Task: estimate the transition-state theory on optB88-vdW//r2SCAN+rVV10 result for bis(ethylcyclopentadienyl)ruthenium adsorbed on a full inhibitor layer of butanal (bound by butanal → C4H7O* + ½ H2; 3.8 per nm²) on clean Ru(0001) (surface cell area 1.57 nm²) (remark: not checked against measurements; with estimated vibrations).
Answer: Arrhenius parameter Ea of molecular desorption at 250 °C 0.85 eV, log10[k_des,mol (s⁻¹)] at 150 °C 8.1, log10[k_des,mol (s⁻¹)] at 250 °C 10.0 and log10[k_des,mol (s⁻¹)] at 350 °C 11.3

Task: estimate the transition-state theory on HSE06-D3(BJ)//r2SCAN+rVV10 result for MoF6 adsorbed on methylated a-SiO₂ representing SiOCH, with surface densities of 2.8 nm⁻² for Si-CH₃ and 1.4 nm⁻² for OH (surface cell area 1.45 nm²) (remark: not checked against measurements; one patch of a glass that a learned potential made; the slab may have a lower form).
Answer: Arrhenius parameter Ea of molecular desorption at 250 °C 0.45 eV, log10[k_des,mol (s⁻¹)] at 150 °C 10.1, log10[k_des,mol (s⁻¹)] at 250 °C 11.2, log10[k_des,mol (s⁻¹)] at 350 °C 11.9 and log10[k_des,mol (s⁻¹)] at 450 °C 12.3

Task: estimate the transition-state theory on optB88-vdW//r2SCAN+rVV10 result for dicarbonyl(methylcyclopentadienyl)(nitrosyl)molybdenum adsorbed on a full inhibitor layer of aniline (bound by aniline + OH* → C6H6N* + H2O; 4.5 per nm²), less one molecule per cell, on amorphous Al₂O₃ surface bearing 7.2 OH groups per nm² (surface cell area 1.11 nm²) (remark: not checked against measurements; one patch of a glass that a learned potential made; the slab has a lower form; with estimated vibrations).
Answer: Arrhenius parameter Ea of molecular desorption at 250 °C 0.71 eV, log10[k_des,mol (s⁻¹)] at 150 °C 9.4, log10[k_des,mol (s⁻¹)] at 250 °C 11.0 and log10[k_des,mol (s⁻¹)] at 350 °C 12.1

Task: estimate the transition-state theory on optB88-vdW//r2SCAN+rVV10 result for tricarbonyl(cycloheptatriene)molybdenum adsorbed on a full inhibitor layer of (dimethylamino)trimethylsilane (bound by SiMe3(NMe2) → SiC5H14N* + ½ H2; 2.0 per nm²) on clean W(110) (surface cell area 1.48 nm²) (remark: not checked against measurements; with estimated vibrations).
Answer: Arrhenius parameter Ea of molecular desorption at 250 °C 0.69 eV, log10[k_des,mol (s⁻¹)] at 150 °C 9.7, log10[k_des,mol (s⁻¹)] at 250 °C 11.3 and log10[k_des,mol (s⁻¹)] at 350 °C 12.4

Task: estimate the transition-state theory on optB88-vdW//r2SCAN+rVV10 result for bis(ethylcyclopentadienyl)ruthenium adsorbed on a full inhibitor layer of aniline (bound by aniline → C6H6N* + ½ H2; 2.6 per nm²), less one molecule per cell, on clean Mo(110) (surface cell area 1.54 nm²) (remark: not checked against measurements; with estimated vibrations).
Answer: Arrhenius parameter Ea of molecular desorption at 250 °C 1.15 eV, log10[k_des,mol (s⁻¹)] at 150 °C 4.7, log10[k_des,mol (s⁻¹)] at 250 °C 7.3 and log10[k_des,mol (s⁻¹)] at 350 °C 9.1

Q: What does transition-state theory on rev-vdW-DF2//r2SCAN+rVV10 give for bis(ethylcyclopentadienyl)ruthenium adsorbed on clean TiN(100) (surface cell area 1.16 nm²) (remark: not checked against measurements; its electronic state is in doubt)?
A: The Arrhenius parameter Ea of molecular desorption at 250 °C is 0.78 eV, the log10[k_des,mol (s⁻¹)] at 150 °C is 8.6, the log10[k_des,mol (s⁻¹)] at 250 °C is 10.4, the log10[k_des,mol (s⁻¹)] at 350 °C is 11.6 and the log10[k_des,mol (s⁻¹)] at 450 °C is 12.4.

Task: estimate the transition-state theory on r2SCAN+rVV10 result for dimethylbis(methylcyclopentadienyl)hafnium adsorbed on a full inhibitor layer of acetylacetone (enol) (bound by Hacac + NH2* → C5H7O2* + NH3; 3.4 per nm²) on NH₂/NH-terminated amorphous Si₃N₄ (4.3 NH₂/nm², 4.3 NH/nm²) (surface cell area 1.16 nm²) (remark: not checked against measurements; one patch of a glass that a learned potential made; the slab has a lower form; with estimated vibrations).
Answer: Arrhenius parameter Ea of molecular desorption at 250 °C 0.65 eV, base-10 logarithm of the Arrhenius A factor for non-dissociative desorption in s⁻¹ at 250 °C 18.4, log10[k_des,mol (s⁻¹)] at 150 °C 10.6, log10[k_des,mol (s⁻¹)] at 250 °C 12.1 and log10[k_des,mol (s⁻¹)] at 350 °C 13.1

Task: estimate the transition-state theory on r2SCAN+rVV10 result for tetrakis(dimethylamido)hafnium adsorbed on a full inhibitor layer of trimethoxy(propyl)silane (bound by Si(nPr)(OMe)3 + H* → SiC5H13O2* + CH4O; 2.0 per nm²), less one molecule per cell, on amorphous WO₃ with 4.1 × 10¹⁴ OH/cm² (model of W native oxide) (surface cell area 1.46 nm²) (remark: not checked against measurements; one patch of a glass that a learned potential made; with estimated vibrations).
Answer: Arrhenius parameter Ea of molecular desorption at 250 °C 0.97 eV, base-10 logarithm of the Arrhenius A factor for non-dissociative desorption in s⁻¹ at 250 °C 19.1, log10[k_des,mol (s⁻¹)] at 150 °C 7.6, log10[k_des,mol (s⁻¹)] at 250 °C 9.8 and log10[k_des,mol (s⁻¹)] at 350 °C 11.3

Task: estimate the transition-state theory on r2SCAN+rVV10 result for HfCl4 adsorbed on a full inhibitor layer of trimethoxy(propyl)silane (bound by Si(nPr)(OMe)3 + H* → SiC5H13O2* + CH4O; 2.5 per nm²), less one molecule per cell, on amorphous HfO₂ surface bearing 6.7 OH groups per nm² (surface cell area 1.19 nm²) (remark: not checked against measurements; one patch of a glass that a learned potential made; with estimated vibrations).
Answer: Arrhenius parameter Ea of molecular desorption at 250 °C 1.72 eV, base-10 logarithm of the Arrhenius A factor for non-dissociative desorption in s⁻¹ at 250 °C 18.0, log10[k_des,mol (s⁻¹)] at 150 °C -2.5, log10[k_des,mol (s⁻¹)] at 250 °C 1.4 and log10[k_des,mol (s⁻¹)] at 350 °C 4.1